Computed values

Within r2SCAN, interstitial C at the asymmetric 40.5° grain boundary (5 -14 3)/(-5 -13 6) (Σ23) in bcc Mo (site ranked 1 of 82 from the most stable by a learned potential, 0.66 solute atoms per nm²) is found to have a min. C-Mo interatomic distance, d_min of 2.16 Å, a q_Bader(C solute) of -1.53 e and a Voronoi volume of the C solute of 10.2 Å^3.